Relaxed structures from a DFT study of an O vacancy near the interface of HfO2/SiO2 on Si(001)

They can include metastable forms and reference structures, such as a clean host or a free molecule. Learned potentials proposed many of the starting structures, and made any amorphous part.

A periodic cell (H8Hf66O259Si244), relaxed in HSE06:
577
Lattice="10.8885 10.8885 0 -10.8885 10.8885 0 1.0762 -0.3654 37.9438" pbc="T T T"
O -2.564 8.105 0.204
O -8.042 13.607 0.162
O 2.856 13.611 0.153
O -2.562 18.998 0.216
Si -1.417 9.253 0.253
Si -6.866 14.732 0.271
Si 4.033 14.735 0.289
Si -1.422 20.153 0.269
Si 1.597 1.71 0.424
Si 2.01 7.048 0.373
Si -6.78 9.387 0.428
Si 4.107 9.386 0.427
Si 1.596 12.615 0.417
Si 2.009 17.94 0.37
Si -3.684 6.968 0.495
Si -3.68 17.859 0.505
Si -1.714 3.566 0.624
Si -3.396 12.685 0.557
Si 7.502 12.677 0.582
Si -1.716 14.459 0.61
Si 0.246 8.14 1.545
Si 0.248 19.032 1.546
Si -8.055 10.936 1.629
Si 2.828 10.939 1.619
Si 3.028 5.453 1.712
Si -5.251 8.189 1.745
Si 5.635 8.189 1.748
Si -2.41 10.902 1.688
Si 8.482 10.9 1.718
Si -5.222 13.67 1.652
Si 5.67 13.665 1.664
Si 3.025 16.346 1.714
Si -2.58 5.381 1.803
Si 0.098 13.649 1.848
Si -2.576 16.268 1.804
Si 0.102 2.753 1.853
Si -1.101 6.789 2.993
Si -9.359 9.528 2.999
Si 1.527 9.53 2.994
Si -3.851 9.571 3.035
Si 7.033 9.567 3.047
Si -6.614 12.266 2.976
Si 4.269 12.263 2.978
Si -1.099 17.678 2.994
Si 1.56 4.153 3.061
Si -6.547 6.797 3.121
Si 4.34 6.795 3.121
Si 1.557 15.043 3.062
Si -1.106 1.288 3.191
Si -3.966 4.105 3.158
Si -1.112 12.175 3.175
Si -3.969 14.992 3.153
Si -2.541 2.705 4.432
Si 0.213 5.483 4.434
Si -7.976 8.186 4.382
Si -2.483 8.163 4.361
Si 2.911 8.186 4.378
Si -5.255 10.913 4.375
Si 5.629 10.912 4.38
Si -7.961 13.625 4.372
Si -2.542 13.591 4.425
Si 2.925 13.625 4.372
Si 0.214 16.373 4.436
Si -2.483 19.049 4.366
Si -5.248 5.465 4.532
Si -10.632 10.832 4.492
Si 0.251 10.834 4.482
Si -5.247 16.353 4.53
Si -1.157 4.088 5.765
Si 4.25 4.079 5.795
Si -3.832 6.834 5.794
Si 1.567 6.841 5.771
Si -6.601 9.541 5.751
Si -1.153 9.494 5.785
Si 4.284 9.539 5.753
Si -3.907 12.249 5.771
Si 6.98 12.249 5.773
Si -9.282 12.257 5.78
Si 1.601 12.256 5.776
Si -1.158 14.974 5.761
Si 4.249 14.966 5.796
Si -3.832 17.72 5.796
Si 1.568 17.729 5.774
Si -1.153 20.382 5.789
Si 0.213 2.725 7.122
Si 2.909 5.47 7.126
Si -5.227 8.189 7.128
Si 5.66 8.188 7.128
Si -7.936 10.903 7.15
Si -2.526 10.883 7.103
Si 2.949 10.904 7.148
Si 8.362 10.883 7.104
Si -5.252 13.615 7.13
Si 0.211 13.613 7.121
Si 5.635 13.615 7.131
Si 2.909 16.357 7.128
Si -2.497 5.447 7.153
Si 0.206 8.156 7.154
Si -2.497 16.333 7.153
Si 0.207 19.043 7.157
Si -1.173 1.359 8.463
Si -3.89 4.081 8.486
Si 1.559 4.113 8.479
Si -6.594 6.808 8.479
Si -1.146 6.805 8.525
Si 4.294 6.808 8.479
Si -9.317 9.527 8.487
Si -3.862 9.545 8.491
Si 1.57 9.527 8.486
Si 7.026 9.544 8.491
Si -1.173 12.247 8.463
Si -6.575 12.265 8.513
Si 4.311 12.265 8.512
Si -3.89 14.968 8.486
Si 1.558 15 8.479
Si -1.145 17.691 8.525
Si 2.953 2.783 9.825
Si -5.241 5.445 9.85
Si 5.647 5.444 9.849
Si -7.936 8.179 9.847
Si 2.951 8.18 9.846
Si 0.168 10.866 9.816
Si 11.057 10.867 9.815
Si -2.541 13.593 9.842
Si 8.347 13.595 9.842
Si 2.951 13.671 9.825
Si 0.209 5.441 9.874
Si -2.523 8.176 9.866
Si 8.366 8.175 9.866
Si -5.194 10.91 9.858
Si 5.693 10.911 9.857
Si 0.21 16.328 9.874
Si 1.561 1.377 11.059
Si 1.561 12.265 11.059
Si -1.204 4.083 11.182
Si -3.902 6.815 11.206
Si 1.585 6.82 11.204
Si 6.987 6.815 11.205
Si -6.533 9.532 11.186
Si 4.355 9.532 11.185
Si 9.705 9.537 11.25
Si -1.204 14.971 11.182
Si 1.585 17.708 11.204
Si 4.315 4.104 11.258
Si -1.183 9.537 11.251
Si -3.862 12.245 11.275
Si 7.026 12.246 11.273
Si 4.314 14.993 11.258
Si 0.174 2.653 12.417
Si -7.921 10.972 12.387
Si 2.967 10.972 12.387
Si 0.174 13.54 12.418
Si -2.551 5.463 12.559
Si 2.965 5.517 12.592
Si -5.206 8.179 12.621
Si 0.22 8.173 12.564
Si 5.682 8.179 12.62
Si -5.213 13.618 12.644
Si 5.676 13.618 12.644
Si -2.551 16.35 12.557
Si 2.965 16.405 12.593
Si 0.22 19.061 12.563
Si -2.558 10.848 12.684
Si 8.331 10.848 12.682
Si 1.53 4.043 13.69
Si -9.221 9.604 13.729
Si 1.668 9.604 13.729
Si 1.53 14.93 13.691
Si -1.159 6.816 13.914
Si -6.611 12.203 13.913
Si -1.102 12.209 13.911
Si 4.277 12.202 13.913
Si 9.786 12.21 13.91
Si -1.159 17.704 13.912
Si -6.636 6.922 14.036
Si 4.252 6.922 14.035
Si -3.876 15.011 14.008
Si 7.011 15.012 14.008
Si -3.883 9.478 14.138
Si 7.005 9.478 14.136
Si 0.043 5.179 15.048
Si 0.043 16.067 15.048
Si 0.562 0.186 15.146
Si 2.62 2.52 15.051
Si 0.563 11.074 15.147
Si 2.62 13.408 15.051
Si -2.165 2.967 15.168
Si -7.609 8.779 15.203
Si 3.28 8.779 15.203
Si -5.79 10.403 15.214
Si 5.099 10.403 15.214
Si -2.164 13.855 15.169
Si -5.034 5.768 15.301
Si 5.856 5.768 15.299
Si -2.646 7.844 15.453
Si 8.243 7.844 15.45
O 1.562 1.397 15.584
O -1.051 4.083 15.646
O 1.563 12.284 15.585
O -1.051 14.972 15.647
O -3.825 6.765 15.753
O 7.063 6.765 15.752
H 0.827 5.801 16.136
H 0.827 16.69 16.135
O 3.042 3.331 16.393
O 3.043 14.219 16.393
O 0.322 10.254 16.548
O -2.718 13.087 16.5
O 8.169 13.089 16.499
O 0.323 21.144 16.549
H -5.512 10.83 16.615
H 5.378 10.83 16.614
O 5.126 5.401 16.707
O 2.5 8.664 16.674
O 5.126 16.293 16.712
O 2.501 19.554 16.674
O -1.975 8.099 16.94
O -1.973 18.989 16.936
Si 1.294 9.372 17.521
Si 1.295 20.262 17.521
Si 2.583 3.393 17.941
Si 2.582 14.282 17.94
O -4.42 14.43 17.893
O 6.471 14.435 17.895
O -0.847 5.931 17.986
Si -3.028 13.613 17.997
Si 7.861 13.614 17.996
O -0.846 16.821 17.984
O 1.066 3.997 18.071
Si 5.314 4.647 18.113
O 1.066 14.887 18.068
Si 5.313 15.537 18.116
Si -1.093 7.519 18.183
O 0.344 8.259 18.205
Si -1.092 18.409 18.18
O 0.344 19.149 18.205
O -1.669 3.493 18.476
O -1.67 14.384 18.474
O 3.823 4.217 18.614
Si -0.39 4.509 18.635
O -8.225 12.802 18.559
O 2.658 12.802 18.558
O 3.823 15.103 18.615
Si -0.39 15.399 18.634
O -8.917 10.273 18.683
O 1.969 10.273 18.682
O -3.417 12.4 18.964
O 7.468 12.399 18.959
O -4.949 5.569 19.293
O 5.943 5.569 19.286
Si -8.824 11.662 19.514
Si 2.061 11.661 19.513
O -1.861 7.765 19.62
O -1.863 18.655 19.615
O 0.56 1.275 19.883
O 0.557 12.161 19.888
O -4.226 10.091 19.976
O 6.662 10.09 19.974
O -0.181 4.744 20.208
Si 7.53 11.447 20.248
O -0.18 15.631 20.207
Si -3.358 11.449 20.254
O 9.123 11.157 20.447
O -1.767 11.155 20.456
Si -4.511 5.198 20.809
Si -4.511 16.087 20.803
O -7.96 11.498 20.862
O 2.928 11.498 20.86
Si -0.5 1.042 21.051
O -3.071 4.546 21.092
Si -0.501 11.93 21.058
O -3.071 15.435 21.09
Si -1.688 8 21.218
Si -1.689 18.889 21.213
Hf -4.893 8.811 21.298
Hf 5.993 8.811 21.297
O -5.617 15.066 21.436
O 5.273 15.064 21.446
O -4.517 6.672 21.505
O 6.369 6.674 21.496
O -0.53 8.957 21.618
O -3.824 12.112 21.641
O 7.068 12.111 21.636
O -0.53 19.846 21.611
O 3.245 5.782 21.67
O 3.247 16.668 21.676
Hf -1.177 4.479 21.824
Hf -1.177 15.366 21.822
O -0.855 2.427 21.894
O -6.736 8.247 21.882
O 4.149 8.248 21.888
O -0.856 13.315 21.898
O -3.036 8.569 22.034
O 7.851 8.57 22.028
O -1.573 6.588 22.066
O -1.574 17.476 22.059
O 2.846 3.17 22.175
Si 3.882 4.391 22.195
O 1.554 7.721 22.162
O 2.847 14.058 22.18
Si 3.883 15.278 22.203
O 1.558 18.611 22.154
O 0.154 0.293 22.331
O 0.153 11.181 22.339
Si 3.015 7.208 22.378
Si 3.018 18.098 22.376
O -5.471 10.271 22.583
O 5.412 10.275 22.578
Hf -7.754 11.944 22.777
Hf 3.132 11.945 22.773
O 0.389 4.826 23.148
Hf 0.697 9.254 23.136
Hf 0.699 20.141 23.128
O 0.385 15.708 23.151
Hf -3.311 6.651 23.326
O -8.293 9.979 23.282
O 2.593 9.98 23.283
Hf -3.311 17.542 23.317
Hf -4.313 11.751 23.531
Hf 6.575 11.753 23.524
O -6 12.841 23.58
O 4.886 12.84 23.575
O 1.582 1.838 23.722
O 1.583 12.725 23.724
O 3.836 4.623 23.848
O -4.418 5.028 23.833
O -4.42 15.922 23.82
Hf -0.456 1.559 23.944
O -2.035 4.884 23.947
O 3.837 15.51 23.857
O -2.037 15.772 23.941
O 5.879 7.628 24.038
Hf -0.454 12.447 23.955
O -2.485 12.886 24.005
O 8.403 12.89 24.001
O 3.349 18.121 24.048
O 3.349 7.227 24.052
O -5.008 7.625 24.05
Hf -6.445 9.213 24.133
Hf 4.442 9.213 24.128
Hf 1.843 3.847 24.173
Hf 1.839 14.735 24.181
Hf -0.462 6.053 24.728
O 0.578 7.846 24.671
O -0.25 10.627 24.741
O 10.639 10.628 24.73
Hf -0.467 16.939 24.729
O 0.571 18.735 24.661
O -2.162 7.457 24.786
O -2.163 18.345 24.778
O -4.674 10.173 24.905
O 6.219 10.171 24.895
Hf 5.04 5.936 24.985
Hf -3.391 14.514 25.009
Hf 7.498 14.513 25.018
Hf 5.043 16.824 24.997
O -7.183 11.239 25.073
O 3.713 11.231 25.072
O 0.109 3.085 25.249
O 0.114 13.965 25.264
O 1.374 5.499 25.46
O -4.316 12.582 25.533
O 6.572 12.582 25.526
O 1.372 16.39 25.457
Hf -6.353 13.091 25.721
Hf 4.535 13.093 25.71
O 2.709 3.025 25.894
O 2.711 13.909 25.896
O -5.301 14.915 25.913
O 5.582 14.913 25.936
Hf 2.16 7.325 26.022
O -7.182 8.791 26.03
O 3.71 8.784 26.03
Hf 2.154 18.222 26.012
O -4.188 6.287 26.341
O 6.69 6.294 26.325
O 3.758 6.02 26.518
O -2.283 9.782 26.535
O 8.608 9.782 26.52
O 3.752 16.933 26.511
O -1.098 6.016 26.606
O -1.108 16.901 26.603
Hf -2.586 7.598 26.787
Hf 8.301 7.597 26.78
Hf -0.361 10.44 26.797
Hf 10.528 10.442 26.784
Hf -4.069 10.669 26.768
Hf 6.825 10.662 26.755
O 1.455 0.789 26.864
O -2.907 3.764 26.913
O 1.285 9.128 26.883
Hf -7.87 10.485 26.918
Hf 3.021 10.484 26.914
O 1.457 11.672 26.861
O -2.904 14.663 26.903
O 1.279 20.023 26.875
O -0.964 1.47 27.031
Hf 0.923 2.726 27.142
O -0.96 12.355 27.054
Hf 0.937 13.612 27.167
O -6.196 11.79 27.352
O 4.69 11.803 27.35
O -4.39 8.846 27.574
O 6.504 8.844 27.568
Hf -4.37 4.933 27.907
Hf -4.379 15.824 27.878
O -0.906 7.943 28.027
O -0.916 18.832 28.02
O 1.963 6.905 28.086
O 1.944 17.806 28.069
O -0.513 3.927 28.188
O 7.256 12.049 28.18
O -3.64 12.057 28.193
O -0.503 14.818 28.2
O 2.209 3.802 28.328
O 2.246 14.691 28.321
Hf -2.018 13.402 28.386
Hf 8.873 13.393 28.382
O -5.986 14.579 28.421
Hf 3.389 5.459 28.495
O 4.918 14.587 28.482
Hf 3.382 16.376 28.494
O -2.872 17.083 28.539
O -2.849 6.179 28.557
Hf -0.918 5.868 28.738
Hf -0.941 16.757 28.749
O -5.666 6.416 28.851
O 5.21 6.409 28.854
O -8.119 9.734 28.884
O 2.778 9.733 28.878
O -0.262 10.337 28.876
O 10.615 10.334 28.861
Hf 0.84 8.524 28.984
Hf 0.828 19.408 28.978
Hf -5.296 12.812 29.229
Hf 5.599 12.785 29.215
O 0.87 1.891 29.349
Hf 5.763 8.349 29.392
Hf -5.12 8.351 29.4
O 0.926 12.773 29.358
O -3.601 14.378 29.4
O 7.318 14.38 29.42
O -5.477 10.519 29.675
O 5.406 10.509 29.655
O -7.179 12.418 29.879
O 3.73 12.418 29.904
O 0.201 6.928 30.105
O 0.166 17.835 30.111
Hf 2.323 2.942 30.186
Hf 2.355 13.88 30.204
O 9.244 12.743 30.268
O -1.623 12.775 30.262
O 2.999 4.984 30.414
O -3.504 8.219 30.369
O 7.359 8.223 30.397
O 2.89 16.022 30.377
Hf -7.269 10.392 30.528
Hf 3.609 10.391 30.527
Hf -0.003 11.394 30.585
Hf 10.863 11.367 30.583
O -1.25 4.585 30.795
O -1.359 15.546 30.752
O -6.482 8.501 30.898
O 4.419 8.509 30.901
O 0.906 9.356 30.89
O 0.878 20.251 30.887
O -5.133 13.538 31.232
O 5.861 13.4 31.25
Hf 7.955 14.149 31.407
Hf -3.021 14.163 31.399
O 1.891 0.859 31.576
O 1.94 11.747 31.603
O 1.06 14.592 31.658
O 1.192 3.644 31.771
Si -3.148 8.413 31.932
Si -0.215 4.451 32.021
Si 7.694 8.431 31.96
Si -0.316 15.39 31.964
O -3.793 4.942 32.093
Hf 0.3 7.834 32.134
O 3.513 14.304 32.061
O -3.785 15.872 32.099
Hf 0.25 18.762 32.146
O 2.447 7.188 32.234
O -1.688 7.843 32.173
O -1.738 18.754 32.217
O -3.394 9.956 32.304
O 7.443 9.977 32.33
O -1.005 11.03 32.284
O 9.862 10.979 32.279
O 2.393 18.14 32.272
Si -6.305 13.793 32.429
Hf 2.641 5.171 32.471
Si 4.828 13.505 32.512
Hf 2.51 16.105 32.452
O 0.423 5.793 32.62
O -3.114 12.603 32.581
O 7.828 12.622 32.646
O 0.349 16.711 32.605
O -7.602 9.936 32.697
O 3.207 9.854 32.705
O -4.348 7.607 32.759
O 6.49 7.62 32.792
O -6.787 12.249 32.832
O 4.741 5.966 32.93
Si -2.485 11.164 32.909
Si 8.4 11.152 32.936
O 4.241 12.025 32.871
O 4.745 16.883 32.942
Hf -6.835 7.99 32.966
Hf 4.069 7.982 32.963
Si -8.18 11.435 32.976
Si 2.734 11.378 32.994
O -1.047 3.561 33.121
Si -4.495 5.964 33.096
Si 6.388 5.963 33.121
O -1.109 14.491 33.087
O -5.546 14.309 33.833
O 0.313 8.69 33.923
O 5.425 14.206 33.855
O 0.29 19.61 33.937
O 1.873 0.785 34.304
O 1.916 11.683 34.313
O 2.486 5.185 34.426
O 2.448 16.127 34.412
O -3.703 5.849 34.517
O -2.641 10.994 34.53
O -3.706 16.753 34.536
O 8.254 10.966 34.557
Si -0.898 14.34 34.742
Si -0.891 3.428 34.782
O 3.424 7.614 34.809
O 3.417 18.542 34.819
O 0.624 13.783 35.097
O 0.621 2.876 35.153
O -1.62 7.451 35.245
O -1.266 4.902 35.31
O -2.094 13.413 35.256
O 3.482 13.424 35.339
O 8.793 13.392 35.289
Si -5.808 13.716 35.333
O -1.255 15.81 35.296
O -1.628 18.358 35.265
O 3.464 2.513 35.352
Si 2.46 6.444 35.436
Si -0.121 8.113 35.355
O -4.699 12.509 35.45
Si 5.106 13.684 35.382
Si 2.45 17.372 35.438
Si -0.135 19.035 35.373
Si 1.947 1.924 35.469
Si -2.408 6.057 35.485
Si -3.099 12.167 35.538
O 6.195 12.463 35.522
Si 1.953 12.845 35.453
Si -2.402 16.957 35.496
Si 7.805 12.134 35.577
O 0.947 6.955 35.707
O 0.943 17.889 35.733
O -0.065 9.189 36.602
O -5.483 14.681 36.616
O 5.431 14.681 36.631
O -0.087 20.11 36.619
O 1.875 1.206 36.919
O 2.876 5.901 36.909
O 1.87 12.143 36.91
O 2.875 16.801 36.9
O -3.035 6.003 36.981
O -2.788 11.711 37.048
O -3.022 16.885 36.992
O 8.132 11.673 37.079
H -0.164 3.633 37.24
H -5.059 9.598 37.162
H 5.829 9.592 37.16
H -0.16 14.528 37.228
O -6.79 7.895 37.899
O 4.097 7.892 37.898
